[GGA-PBEsol] PdO2 (space group Pa-3) (remark: without LO-TO splitting): highest zone-center phonon frequency = 595 cm⁻¹
[rev-vdW-DF2] lanthanum zirconium silicide (LaZrSi) (space group No. 129): density of states within about 0.2 eV of the Fermi level = 1.312 states/eV per atom
[MACE-MPA-0 (machine-learned potential)] Cd3S2Te (space group No. 44): volume = 29 Å³ per atom
[r²SCAN] Hf2Co intermetallic (space group No. 140): density of states within about 0.2 eV of the Fermi level = 0.939 states/eV per atom, Drude plasma energy (mean over directions) = 3.397 eV, Drude plasma energy (in the basal plane) = 3.522 eV, Drude plasma energy (along c) = 3.132 eV, resistivity times mean free path, ρλ (mean over directions) = 12.93 10⁻¹⁶ Ω m², resistivity times mean free path, ρλ (in the basal plane) = 11.92 10⁻¹⁶ Ω m²
[LDA] Mg3Cu3S4Te2 (space group P3m1), at 1 GPa: density of states within about 0.4 eV of the Fermi level = 0.568 states/eV per atom
[r2SCAN+rVV10] Re2SSeTe2 (space group R3m): density of states within about 0.2 eV of the Fermi level = 0.529 states/eV per atom, spin polarisation near the Fermi level = 70.60 %, largest spin moment on one atom = 1.000 μB
[HSE] ZrAuAl intermetallic (space group No. 216), +2% biaxial strain in the (001) plane, other dimensions held: calculated band gap = 0.8 eV
[TASK] Pb2Zn3Se4Te (space group R3m): calculated band gap = 0.9 eV
[GGA-PBEsol] SnSeTe (space group C2/m): formation energy = -0.2 eV per atom
[PET-OMAD-S+D3(BJ) (machine-learned potential)] cesium yttrium mercury bromide (CsYHgBr6) (space group No. 149) (remark: doubtful: it relaxed to a cell whose proportions differ from the given one's by over 8%; without LO-TO splitting): highest zone-center phonon frequency = 204 cm⁻¹
[r²SCAN] kesterite Cu2ZnGeS4, -1.5% biaxial strain in the (110) plane: energy relative to the unstrained cell = 4.169 meV/atom, mean in-plane stress, positive in tension = -2.427 GPa
[mBEEF] lead germanide (Pb3Ge5) (space group No. 38), on the lattice of Sn3Ge5: density of states within about 0.2 eV of the Fermi level = 0.138 states/eV per atom
[MS2] TiNi2Al3 intermetallic (space group No. 123): density of states within about 0.2 eV of the Fermi level = 0.524 states/eV per atom
[r²SCAN] Ca2OTe (space group P4/nmm): formation energy = -2.6 eV per atom
[HSE] ScIr3 (space group Pm-3m), on the lattice of VIr3: calculated band gap = 0.0 eV
[r²SCAN] barium cadmium tungsten oxide (Ba2CdWO6) (space group No. 87): formation energy = -2.7 eV per atom